Simulation summary

ordered GaP$_{0.75}$Sb$_{0.25}$ (P$\bar{4}$3m) was studied in DFT (PBEsol), where its atomic volume equals 22.0 A^3/atom.
Within HSE06 hybrid DFT, Sr$_2$CdO$_3$ (I4/mmm) is found to have a calculated direct band gap of 3.188 eV.
ordered CaSe$_{0.5}$Te$_{0.5}$ (P$\bar{6}$m2) was studied in PET-OMAD-S (machine-learned potential) (remark: without LO-TO splitting), where its highest Γ-point phonon frequency equals 224 cm⁻¹.
niobium digermanide (I4/mmm) was studied in r2SCAN meta-GGA, where its DOS within ~0.2 eV of E$_F$ equals 0.292 states/eV per atom, its mean Fermi velocity ⟨v$_F$⟩ equals 7.382 10⁵ m/s, its modulus of rigidity (Hill average) equals 125.6 GPa, its Hill Young's modulus E$_H$ equals 295.7 GPa, its c$_{11}$ equals 249.3 GPa and its c$_{12}$ equals 118.2 GPa.
AlN (Fm-3m) (-3.6% biaxial strain in the (001) plane) was studied in DFT (PBEsol), where its ε(0) equals 20.6. As measured, unstrained AlN (2H, P63mc) has a static permittivity of 8.5.
TaRu$_3$Ge$_2$ (P4/mmm) (+1.6% uniaxial strain along [001]) was studied in HSE06 hybrid DFT (remark: without LO-TO splitting), where its highest Γ-point phonon frequency equals 253 cm⁻¹.
Within HSE06 hybrid DFT, ordered CaTiSn$_{0.5}$Si$_{0.5}$O$_5$ (C2) (+1.5% biaxial strain in the (010) plane) is found to have an atomic volume of 12.7 A^3/atom.
cesium hydride (P6$_3$/mmc) was studied in RS-DDH, where its calculated direct band gap equals 4.357 eV. When CsH (Fm-3m) is measured, the band gap is 4.4 eV (at zero pressure).